DFT results

Compound	Space group	Case	Functional	Remark	Result
KC2N2I	C2/m	+2% uniaxial strain along [010], other dimensions held	DD-RSH-CAM	-	calculated smallest direct gap 8.159 eV
cubic inverse perovskite Ca$_{3}$GeO	-	+3% isotropic strain within the (001) plane	DFT-HSE06	doubtful	optical transition energy (median) 3.413 eV
Pb$_{7}$S$_{6}$Se	R$\bar{3}$, no. 148	-	DFT-r2SCAN	-	ΔH$_{f}$ -0.67 eV atom⁻¹
CuCoTi$_{4}$	P4/mmm, no. 123	using the Ti$_{4}$CoAg cell parameters	DFT-r2SCAN	-	magnetization M 0.13 μB/atom
ordered ScCo$_{2}$Sn$_{0.5}$Ge$_{0.5}$	P4/nmm, no. 129	-	DFT-r2SCAN	-	cell volume per atom 13.8 Å³ per atom
MoCr$_{4}$Hf$_{2}$Ta	Pmmm, no. 47	-	DFT-PBEsol	-	ΔH$_{f}$ 0.29 eV atom⁻¹
CsSbCl$_{6}$	R$\bar{3}$m, no. 166	-	DFT-HSE06	-	calculated smallest direct gap 3.296 eV
orthorhombic Cs2ZnS2	Ibam	-	DFT-r2SCAN	-	m$_{e}$* 0.29 m_0